Compound & Case & Theory & Remark & Result \\
\hline
bond scission SiH$_{4}$* → SiH$_{3}$* + H* on Ru/Si-terminated CsCl-structure RuSi(110) bearing 2.1 coadsorbed trimethylenemethane per nm² & 0.97 nm² cell, tmm: trimethylenemethane & rev-vdW-DF2 & this method missed its lab check on clean surfaces' barriers & E$_{a}$,rev (from separately adsorbed products) 0.47 eV; E$_{TS}$ − E(gas-phase reactant) -1.30 eV \\
sublimation 1/2 Co2(C8H17N2)4(s) → CoC16H34N4(g) (C8H17N2 has SMILES CC[N-]C(C)=NC(C)(C)C) & molecular crystal, sp. gr. P21/c, Z(primitive) = 4 & r2SCAN-D4//rev-vdW-DF2 & the same calculation in rev-vdW-DF2 missed its lab check on differences between like compounds & energy of sublimation in the static-lattice approximation 120.1 kJ/mol; enthalpy of sublimation at 298 K, estimated as the static sublimation energy minus 2RT 115.1 kJ/mol \\